Computed values

PBEsol (partly with r2SCAN force constants) + T-matrix and Boltzmann transport run on 3C-SiC, F interstitial defect (F_i), charge state +1, free-carrier scattering neglected, defect concentration 1 × 10²⁰ cm⁻³ (remark: the same calculation in r2SCAN missed its lab check on dopants that give free carriers; the defect's scattering is probably a little low; from a small supercell, whose images affect the defect strongly; rough, as an atom is too loosely held to be harmonic) finished: mean inverse phonon lifetime at 2 THz from defect-induced force-constant changes alone = 0.039 ns⁻¹, mean inverse phonon lifetime at 3 THz from defect-induced force-constant changes alone = 0.27 ns⁻¹, mean inverse phonon lifetime at 4 THz from defect-induced force-constant changes alone = 1.4 ns⁻¹, mean inverse phonon lifetime at 6 THz from defect-induced force-constant changes alone = 60 ns⁻¹, mean inverse phonon lifetime at 8 THz from defect-induced force-constant changes alone = 89 ns⁻¹, mean inverse phonon lifetime at 12 THz from defect-induced force-constant changes alone = 45 ns⁻¹